Computed values

Task: estimate the r2SCAN meta-GGA result for tetragonal CaRh2As2 (P4/nmm, no. 129).
Answer: Fermi-level DOS projected onto Ca 3d orbitals (per eV per Ca atom) 0.29, Fermi-level DOS projected onto Rh 4d orbitals (per eV per Rh atom) 0.66, Fermi-level DOS projected onto As 4s orbitals (per eV per As atom) 0.062 and Fermi-level DOS projected onto As 4p orbitals (per eV per As atom) 0.36

Q: What does r2SCAN meta-GGA give for orthorhombic ZrPdSn (Pnma, no. 62)?
A: The number of electrons in occupied 4d states per Zr atom is 3.0, the centroid of the occupied Zr 4d PDOS (EF = 0) is -2.06 eV, the number of electrons in occupied 4d states per Pd atom is 9.3, the centroid of the occupied Pd 4d PDOS (EF = 0) is -3.53 eV, the number of electrons in occupied 5s states per Sn atom is 1.3 and the centroid of the occupied Sn 5s PDOS (EF = 0) is -8.17 eV.